DFT results

According to DFT-LDA, a (010)-oriented surface of GeSc2SeTe3 (Imm2, No. 44) (14.5 Å film) has an electron affinity of 4.44 eV.
At the DFT (PBEsol) level, a (100)-oriented surface of GeSc2Te4 (I-4m2, No. 119) (8.7 Å film) shows an electron affinity of 4.24 eV.